Simulation summary

reactant complex of the gas-phase reaction Si(CH3)2(N(CH3)2)2 + SiH3OH → Si(CH3)2(OSiH3)(N(CH3)2) + HN(CH3)2, singlet; second reactant: a molecular model of a lone silanol, in its smallest model; surface modeled: silica by r2SCAN-D4//ωB97X-D3(BJ) (remark: not checked against measurements) => enthalpy relative to the separated reactants at 298 K -39.3 kJ mol⁻¹
one Y atom on free-standing monolayer 1H-MoS2 with a 21.8° tilt boundary of pentagons and heptagons, with S-S bonds, at the transition state for passing through by r2SCAN+rVV10 => vertical distance from the sheet midplane 1.53 Å, Bader charge on the Y atom 1.85 e, nearest-neighbor Y–S distance 2.46 Å, nearest-neighbor Y–Mo distance 3.06 Å, energy cost of deforming the sheet 3.75 eV
gas-phase reaction GaH2 → GaH + H by a collision-limit estimate on ωB97M-V//PBE0-D3(BJ) (remark: not checked against measurements) => log10 k∞ (s⁻¹), upper bound, 200 °C -2.8, log10 k∞ (s⁻¹), upper bound, 300 °C 0.4, log10 k∞ (s⁻¹), upper bound, 400 °C 2.6
β-Si3N4(0001) with surface densities of 6.0 nm⁻² NH2 and 6.0 nm⁻² NH, following replacement of 4.0 nm⁻² NH2 with F, removal of one surface atom as SiF4(g), 1.50 nm² cell by rev-vdW-DF2//r2SCAN+rVV10 (remark: not checked against measurements; an upper bound) => ΔE_removal at the most favorable site found, with any ligands drawn from the surface 11.82 eV
gaseous Ru(O)H⁻, triplet, anion of: hydridooxoruthenium by r2SCAN-D4//ωB97X-D3(BJ) (remark: the singlet is spin-contaminated, so the true gap is probably about twice this; a ground state's spin is unsure) => relative electronic energy of the singlet (triplet = 0) 0.29 eV
am-Ga2O3, O atom (bonded to 3 Ga; 3.98 Å from the defect) at an O vacancy holding two H (charge 0; as two H on metals; the missing O was bonded to 4 Ga; nearest metals Ga at 1.8 Å, Ga at 2.1 Å, Ga at 2.2 Å, Ga at 2.3 Å and Ga at 3.2 Å) by HSE06 on r2SCAN geometries (remark: such values missed their lab check; a learned potential made the glass) => ¹⁷O NMR quadrupolar coupling parameter C_Q 5.61 MHz
amorphous HfO2 surface bearing 6.7 OH groups per nm², reaction O-H* + Hf(NMe2)4 → O-Hf(NMe2)3* + HNMe2 (Hf(NMe2)4 = tetrakis(dimethylamido)hafnium) at a full inhibitor layer of ethanethiol (bound by EtSH + OH* → C2H5S* + H2O; 3.3 per nm²), 1.19 nm² cell by r2SCAN+rVV10 (remark: not checked against measurements; from a constrained structure, not a true saddle; one patch of a glass that a learned potential made) => apparent activation energy relative to the separated reactants 0.18 eV, surface reaction barrier starting from the adsorbed state 1.05 eV, ETS(inhibited) − ETS(uninhibited), each at its best site 2.24 eV
silver (Ag) (#225), in shear on (001) along [100], other stresses relaxed by RPBE (remark: the same calculation in r2SCAN missed its lab check) => ideal shear strength (first maximum of the true stress) 2.47 GPa
amorphous SiC:H with a hydrogen content of 42 at.% (simulation cell Si40C44H60), reaction Si-Si + HF → Si-F + H-Si of one molecule with one Si-Si bond, at one 2.4 Å bond picked for a low transition state, with the attacked Si bonded to 3 C and 1 Si, and the leaving Si to 3 C and 1 Si at angles of 96°, 101° and 118° to the bond by PBE0-D3(BJ) on r2SCAN+rVV10 geometries (remark: the same calculation in r2SCAN+rVV10 missed its lab check on reaction energies; the glass is a bond-switching model) => reaction energy ΔE referenced to the isolated molecule and the bare glass, negative if favorable -0.89 eV
Al adatom on a free-standing 1H-MoS2 monolayer with a single top-side S vacancy, biaxially stretched by 6%, where it lands from above, in a periodic sheet of 80 atoms by r2SCAN+rVV10 => absolute HOMO level on the vacuum scale, atom side -5.68 eV, LUMO level, with the atom-side vacuum level as zero -5.57 eV
the gas-phase reaction MoO2Br2 + Si(OH)(OSiH3)3 → MoO(OSi(OSiH3)3)(OH)Br2, second reactant: a molecular model of a lone silanol; surface modeled: silica by ωB97X-D3(BJ) => r_H–O (broken bond, product geometry) 4.09 Å, MBO of the broken H–O bond in the product 0.00, length of the newly formed Mo–O bond in the product 1.83 Å, Mayer bond order (MBO) of the newly formed Mo–O bond in the product 0.99, length of the newly formed H–O bond in the product 0.96 Å, Mayer bond order (MBO) of the newly formed H–O bond in the product 0.93
Ce-substituted Pbca ZrO2 (antipolar orthorhombic), Ce/(all cations) = 6.25%, clamped to the polar phase's (111) plane at 0% biaxial strain, in its own lowest orientation, one quasi-random Zr30Ce2O64 cell by r2SCAN meta-GGA (remark: not checked against measurements) => energy difference from the polar Pca2_1 film, E − E_film(Pca2_1) -5.2 meV per formula unit